- cinnabar-type HgSe, neutral Hg-site vacancy: r²SCAN+rVV10 change of the net moment by a vacancy 0.00 μB
- ordered Ba0.75Sr0.25O in Pm-3m: G0W0 with spin-orbit coupling theoretical band gap 3.95 eV
- AgInTe2 in P-4m2: r²SCAN+rVV10 theoretical least direct gap 0.26 eV [experiment: AgInTe2 (I-42d): smallest direct gap = 1.12 eV (300 K, absorption)]
- Mg7Pt2Au2 in I4/mmm: DFT-r2SCAN net moment 0.00 μB per atom
- TiFe5 in F-43m, (100) surface: DFT-r2SCAN surface energy 2.59 J/m²
- CsCuS4 in P212121: DFT-r2SCAN theoretical band gap 2.00 eV
- VFe4Co in P4/mmm: DFT-r2SCAN largest atomic moment 2.96 μB, magnetisation 1.71 T, size of the spin polarisation at Fermi level 22 %
- Cu2Si in Fm-3m: DFT-r2SCAN energy of formation 0.07 eV per atom